PBE gives Li3TaSe2Te2 in Cc (remark: doubtful: it includes the strain energy of another functional's geometry) an energy per atom referenced to the Cmm2 atomic arrangement of 1.208 meV atom⁻¹.
PBE gives ordered Cd0.25Zn0.75S0.5Te0.5 in Cmm2 (P2 configuration) (remark: doubtful: it includes the strain energy of another functional's geometry) an energy per atom referenced to the Cmm2 atomic arrangement of -0.086 meV atom⁻¹.
r2SCAN predicts that ZrGe2SiO8 in Cmmm has an energy per atom referenced to the Cmm2 atomic arrangement of -16.17 meV atom⁻¹.